First-principles data

Formula	Space group	System	Method	Remark	Solute-vacancy binding energy (positive if they attract) [eV]
V2AlC	P63/mmc, #194	gold diffusion by exchange with a vacancy, Al-site substitutional–vacancy pair, vacancy also on the Al site	DFT-r2SCAN	not checked against measurements	0.00
NbC	Fm-3m, #225	palladium diffusion by exchange with a vacancy, Nb-site substitutional–vacancy pair, vacancy also on the Nb site	PBEsol on r²SCAN geometries	not checked against measurements; the ideal crystal is unstable in this method	0.10
TiN	Fm-3m, #225	osmium diffusion by exchange with a vacancy, N-site substitutional–vacancy pair, vacancy also on the N site	PBEsol on r²SCAN geometries	not checked against measurements	0.13
Ta2C	P-3m1, #164	zirconium diffusion by exchange with a vacancy, Ta-site substitutional–vacancy pair, vacancy also on the Ta site	PBEsol on r²SCAN geometries	not checked against measurements	0.41